HISS + one-dimensional multiphonon theory with HSE06 coupling predicts that the C_Si–Cl_C complex in 4H-silicon carbide (hexagonal (h) C site and quasicubic (k) Si site, spin moment 0 μB (q = +3) and 1 μB (q = +2), metastable at q = +2) (remark: the repulsion is overstated; such values missed their lab check badly, and real capture can be far faster) has a direct nonradiative multiphonon hole capture cross section at T = 300 K, initial charge state +2 of 1.5e-22 cm². r2SCAN + one-dimensional multiphonon theory with HSE06 coupling gives the Ge_Si–Zn_Si complex in diamond cubic silicon (net spin moment: 1 μB for charge -1, 0 μB for charge -2) (remark: such values missed their lab check badly, and real capture can be far faster) an electron-capture cross section of the -1 charge state at 300 K, direct multiphonon process of 2.1e-18 cm². HISS + one-dimensional multiphonon theory with HSE06 coupling predicts that the O_N–H_i complex in wurtzite gallium nitride in #186 (total magnetic moment 0 μB for q = +2 and 1 μB for q = +1, metastable configuration at q = +2) (remark: one charge is never the lowest (negative U); the pair isn't bound at some charges; from an extrapolated curve; near or past the s-wave limit, so it only shows fast capture; such values missed their lab check badly, and real capture can be far faster) has an electron-capture cross section of the +2 charge state at 300 K, direct multiphonon process of 6.4e-13 cm². HSE06 + one-dimensional multiphonon theory predicts that the Al_Hf–Va_O complex in m-hafnium oxide (O site type: 3 × Hf at mean 2.08 Å, spin polarization 1 μB at q = +2 and 0 μB at q = +1, metastable minimum used for q = +1) (remark: the host also self-traps holes; such values missed their lab check badly, and real capture can be far faster) has a direct nonradiative multiphonon hole capture cross section at T = 300 K, initial charge state +1 of 6e-19 cm², a direct nonradiative multiphonon hole capture cross section at T = 150 K, initial charge state +1 of 6e-21 cm², a direct nonradiative multiphonon hole capture cross section at T = 450 K, initial charge state +1 of 4.8e-18 cm², a C_p (300 K, direct multiphonon capture, defect charge q = +1 before capture) of 3.9e-12 cm³/s and an activation energy of the hole capture cross section near 300 K for charge state +1 of 0.15 eV. DD-r2SCAN + one-dimensional multiphonon theory with HSE06 coupling predicts that Ir_Ga in β-gallium oxide in #12 (at the Ga site with 6 O neighbors (average distance 2.00 Å), spin moment 1 μB in the +1 charge state and 0 μB in the 0 charge state) (remark: other routes probably dominate; such values missed their lab check badly, and real capture can be far faster) has an electron-capture cross section of the +1 charge state at 300 K, direct multiphonon process of 3e-23 cm².